With HSE06+SOC, we obtain for electrons in Ag2InAlO4 (space group P-3m1) a thermopower at 900 K for a doping level of 1e+18 cm⁻³ of -520 μV K⁻¹, a thermopower at 900 K for a doping level of 1e+19 cm⁻³ of -324 μV K⁻¹ and a thermopower at 900 K for a doping level of 1e+20 cm⁻³ of -143 μV K⁻¹.